First-principles data

## Mo(110), with half a layer of O in threefold hollows (2×1), surface Mo atom (bonded to 2 O and 10 Mo, and to O of the adsorbate; 1.1 Å below the adsorbate-free surface's top heavy atom) beside reacted Si(OEt)4 (split into C6H15O3Si (on Mo and O) and C2H5O (on Mo)), coverage 0.89 per nm²
r2SCAN+rVV10 results
remark: other products may be lower
shortest Mo–O bond: 2.03 Å
longest Mo–O bond length: 2.13 Å
Mo-Mo bond length (min): 2.69 Å
Mo-Mo bond length (max): 3.24 Å
length of the Mo-O bond to the adsorbed species: 2.22 Å